Computed values

Q: What does harmonic transition-state theory on optB88-vdW//rev-vdW-DF2 give for the H-transfer step from adsorbed CH₂C(C)C to the Ru(101̄5) surface, CH₂C(C)C* → CHC(C)C* + H* (remark: the same calculation in rev-vdW-DF2 missed its lab check on barriers)?
A: The log10 of the forward rate constant in s⁻¹ (200 °C) is 2.2, the log10 of the forward rate constant in s⁻¹ (300 °C) is 4.2, the log10 of the forward rate constant in s⁻¹ (400 °C) is 5.5 and the log10 of the backward rate constant in s⁻¹ (300 °C, per site at unit coverages) is 8.6.

Q: What does r2SCAN ΔSCF on r2SCAN+rVV10 geometries give for a surface Hf atom (bonded to 6 O, and to O of the adsorbate; 3.1 Å below the adsorbate-free surface's top heavy atom) beside intact adsorbed MoO2Cl2 on amorphous HfO₂ bearing 6.7 OH groups per square nanometer (θ = 0.84 nm⁻²) (remark: its lab check passed, but had no case like this; one small patch, and a learned potential made the glass; its calibration, in a metal, may not carry over; less sure for a transition metal in a compound)?
A: The core-level Hf 4f7/2 binding energy (from the vacuum level of the adsorbate-free surface, calibrated to one measured line) is 21.11 eV.